Computed values

formula & space group & system & method & remark & result \\
\hline
LiAlS2 (lithium aluminum disulfide) & P3m1, no. 156 & - & HSE03 & - & computed band gap 2.36 eV \\
GeSi2N4 & Pm, no. 6 & +1% biaxial strain in the (100) plane & HSE06@PBE & - & computed band gap 4.90 eV \\
ordered Sc0.5Ga0.5N & R-3m, no. 166 & - & DFT (PBE) & - & shear modulus (Hill average) 90.52 GPa; Young's modulus (Hill average) 236.1 GPa; elastic constant C11 396.3 GPa; elastic constant C12 127.2 GPa; elastic constant C13 89.93 GPa \\
Sn2WFe & P21, no. 4 & +2.4% biaxial strain in the (010) plane & DFT (PBE) & - & lattice constant a 5.458 Å; lattice constant b 5.023 Å; lattice constant c 5.465 Å; density 10.60 g/cm³; mean distance to the nearest neighbour 2.672 Å; shortest distance from W to its first shell of neighbours 2.785 Å \\
ordered Ga0.5Al0.5N & Cm, no. 8 & -2% biaxial strain in the (010) plane & DFT (PBE) & - & hole mass (harmonic mean over directions) 0.547 m_e; energy relative to the unstrained cell 10.82 meV/atom; mean in-plane stress, positive in tension -7.676 GPa \\
ordered W0.25Mo0.75Te2 & Pmm2, no. 25 & +1.5% shear strain between [010] and [001] & rev-vdW-DF2 & - & mean distance to the nearest neighbour 2.731 Å; shortest distance from Te to its first shell of neighbours 2.729 Å; longest distance from Te to its first shell of neighbours 2.737 Å \\
Ge2CO2 & I-4m2, no. 119 & - & SevenNet-l3i5+D3(BJ) (machine-learned potential) & doubtful: it relaxed to a cell whose proportions differ from the given one's by over 8%; without LO-TO splitting & highest zone-center phonon 692 cm⁻¹ \\
Na3SbSeS3 & R3m & -2.25% biaxial strain in the (0001) plane & HSE06@PBE & - & computed smallest direct gap 2.801 eV \\